First-principles data

BaSnTi$_2$O$_6$ [P4/mmm, #123]; LDA; calculated E$_g$ 1.44 eV
Pb$_2$HfSnO$_6$ [P4/mmm, #123]; HSE06@PBE; calculated E$_g$ 3.59 eV
ordered Sn$_{0.5}$Si$_{0.5}$O$_2$ [Cmmm, #65]; HSE06; calculated E$_g$ 4.01 eV
In3GaP3Sb [Pm]; HSE06 (remark: doubtful: the step to a band edge, which was taken from another method's bands, may not hold here); calculated E$_g$ 0.00 eV
Cs$_2$Pb$_2$Br$_5$I [Cmmm, #65]; PBEsol; calculated E$_g$ 1.46 eV
Pb$_2$TiNbO$_6$ [P4/mmm, #123], biaxially strained by -2.25% in the (001) plane, cell otherwise fixed; PBE; calculated E$_g$ 0.00 eV
Ge$_2$Sb$_2$Te$_5$ [P$\bar{1}$, #2], P$\bar{1}$-ordered, unlike-pair fraction 50%; PBEsol; calculated E$_g$ 0.26 eV [experimental value: Ge2Sb2Te5 (amorphous): optical gap 0.7 eV (optical absorption)]
Ga$_2$MnSi [Fm$\bar{3}$m, #225]; PBE (remark: not the ground state); calculated E$_g$ 0.00 eV
ScInSe$_2$Te, 2D form; PBE; calculated E$_g$ 0.35 eV
Sn$_3$MgO$_4$ [Amm2, #38], +1.6% isotropic strain within the (001) plane; PBE+D3(BJ); calculated E$_g$ 1.00 eV
Ca3SiS [P3m1]; PBE; calculated E$_g$ 0.83 eV
ordered Zr$_{0.25}$Ti$_{0.75}$O$_2$ [Cm, #8]; PBE; calculated E$_g$ 2.86 eV
Li$_3$Bi [P6$_3$/mmc, #194]; WC; calculated E$_g$ 0.35 eV [experimental value: Li3Bi (Fm-3m): band gap 0.7 eV (thermal gap)]
LaCeBr$_6$ [P$\bar{6}$, #174]; PBE (remark: doubtful); calculated E$_g$ 0.00 eV
Sn$_3$Ge$_2$Si [Cm, #8]; LDA; calculated E$_g$ 0.00 eV
ordered W$_{0.75}$Mo$_{0.25}$O$_3$ [Pmm2, #25], +1.5% isotropic strain within the (100) plane; HSE06@PBE; calculated E$_g$ 1.98 eV
Cu$_2$O [Pn$\bar{3}$m, #224], uniaxial strain ∥ [111]: -1.5%; PBE+U; calculated E$_g$ 0.79 eV [experimental value: unstrained Cu2O (Pn-3m): band gap 2.2 eV (0 K)]
Cd$_2$AsCl [P3m1, #156]; HSEsol; calculated E$_g$ 0.00 eV
CdHgZn$_2$Te$_4$ [Cm, #8], uniaxial strain ∥ [010]: +2%; HSE06@PBE; calculated E$_g$ 1.00 eV
GeSiO4 [I-4], on the lattice of SnSiO4; HSE06@PBE; calculated E$_g$ 6.24 eV
ordered Sn$_{0.2}$Si$_{0.8}$C [Imm2, #44], +0.5% isotropic strain within the (001) plane; HSE06@PBE; calculated E$_g$ 1.79 eV
ScB$_2$As$_3$ [P$\bar{3}$m1, #164], at the lattice parameters of AlB$_2$As$_3$; PBE+D3(BJ); calculated E$_g$ 0.00 eV
PbFCl-type ZrOS; GW (G0W0@PBE); calculated E$_g$ 1.70 eV
ordered Ba$_{0.5}$Ca$_{0.5}$F$_2$ [P4/mmm, #123], biaxially strained by +3% in the (001) plane, cell otherwise fixed; HSE06@PBE; calculated E$_g$ 8.22 eV
GeSi3O8 [P321], P321 order with 12% unlike pairs; WC; calculated E$_g$ 3.87 eV
LuInN$_2$ [P3m1, #156], at the lattice parameters of ScInN$_2$; HSE06; calculated E$_g$ 2.33 eV
PbSb$_2$Te$_4$, 2D form; r2SCAN; calculated E$_g$ 1.03 eV
Ca$_3$BiCl$_3$ [Pm$\bar{3}$m, #221]; HSE06@PBE; calculated E$_g$ 2.72 eV
ordered GeS$_{0.5}$Te$_{0.5}$ [R3m, #160], biaxially strained by +1.5% in the (10$\bar{1}$0) plane, cell otherwise fixed; HSE06@PBE; calculated E$_g$ 0.56 eV
BaPbO$_3$ [Imma, #74], uniaxial strain ∥ [100]: -1%; HSE06@PBE; calculated E$_g$ 0.50 eV
HfSn$_3$Te$_8$ [R$\bar{3}$m, #166]; WC; calculated E$_g$ 0.00 eV
MnFeCo$_3$Ni$_3$ [R$\bar{3}$m, #166], biaxially strained by +1.6% in the (0001) plane, cell otherwise fixed; PBEsol; calculated E$_g$ 0.00 eV